crystal & symmetry & method & ΔE(VB1–VB2) [eV] \\
\hline
Bi$_3$Sr$_5$F & I4/mcm, No. 140 & r2SCAN+rVV10 & 0.00 \\
Fr2TlGaF6 & Fm-3m & r²SCAN & 1.37 \\
ZnSe$_2$O$_5$ & C2/c, No. 15 & r²SCAN & 0.04 \\
Ba$_3$SiS$_5$ & I4/mcm, No. 140 & r2SCAN+rVV10 & 0.21 \\
SnInLiO$_4$ & Imma, No. 74 & r²SCAN & 0.00 \\
AlKRb$_2$H$_6$ & Fm$\bar{3}$m, No. 225 & r²SCAN & 0.00 \\
C18H15ClN2O2S & P-1 & r2SCAN+rVV10 & 0.01 \\
Li$_2$CsAs & Pmmn, No. 59 & r2SCAN+rVV10 & 0.17 \\
K2PdBr2Cl2 & Pmm2 & r2SCAN+rVV10 & 0.00 \\
C$_6$H$_{17}$BClN & P2$_1$, No. 4 & r2SCAN+rVV10 & 0.00 \\
corundum-type Rh$_2$O$_3$ & - & r²SCAN & 0.34 \\
In6WO12 & R-3 & r²SCAN & 0.01 \\
WCs$_2$S$_4$ & Pnma, No. 62 & r2SCAN+rVV10 & 0.00 \\
Zn$_4$Ho$_8$Ba$_5$O$_{21}$ & I4/m, No. 87 & r²SCAN & 0.01 \\
POCl3 & Pnma & r2SCAN+rVV10 & 0.00 \\
C$_{12}$H$_{20}$N$_2$O$_5$ & P$\bar{1}$, No. 2 & r2SCAN+rVV10 & 0.00 \\